Calculated properties

Crystal  Symmetry  Theory  Calculated min. direct gap [eV]  Mass per unit volume [g/cm³]
CsAg2As  I41/amd  HSE06+D3  1.33  5.26